Within RPBE//r2SCAN+rVV10, the etch step (*O)2SiF2 + HF(g) + H2O(g) → (*O)SiF3 + *OH + H2O(g) (HF breaking the Si-O back bond, with H2O as the proton's relay; once the site has reacted with 1 HF) on amorphous SiO2 surface bearing 4.1 OH per square nanometre (initial Si site coordination: 2 F at 1.57/1.58 Å + 2 O at 1.59/1.61 Å, A_cell = 1.45 nm²) (remark: r2SCAN+rVV10 missed its lab check on barriers; one patch of a glass that a learned potential made; one site of one small amorphous model; the surface is metastable, as it has a lower form) is found to have an activation barrier (from the adsorbed state) of 0.93 eV, a transition-state energy (relative to the separated reactants) of 0.15 eV and a reverse barrier (from the adsorbed products) of 0.68 eV.